Formula	Symmetry	System	Functional	Formation energy [eV/atom]	observed
Cs2Ga2As2O	C2/m	-	r²SCAN+rVV10	-1.02	-
LiGe26Te27	Fm-3m	-	HSEsol	-0.08	-
Ho4Ni4Ga16H	Cm	no spin	DFT-r2SCAN	-0.52	-
Cu8ZnBe15Ga8Te32	P-4	-	HSEsol	-0.44	-
Nd2GeS	C2/c	-	DFT-r2SCAN	-1.70	-
V5Ge	P42/mmc	-	revTPSS	-0.30	-
Sc8FeCu2	C2/m	-	revTPSS	-0.12	-
Sr7CaNb16O32	Cm	-	r²SCANh	-2.91	-
Sc6In2O	P-3m1	-	r²SCAN+rVV10	-1.09	-
Sb2F7	P21/m	-	DFT-r2SCAN	-2.49	-
ScAgIn2	P4/mmm	-	DFT-PBEsol	-0.35	-
Bi4Ge3O12	I-43d	-	DFT-HSE06	-1.47	-
LiSrYS3	C2/m	-	DFT-r2SCAN	-2.24	-
ZrVP	Pnma	-	r²SCAN+rVV10	-1.24	-
ferberite (FeWO4)	P2/c	-	r²SCAN+U	-2.04	formation enthalpy = -276 kcal/mol, or -1.99 eV/atom (298 K)
YNbN2	P63/mmc	-	DFT-r2SCAN	-1.65	-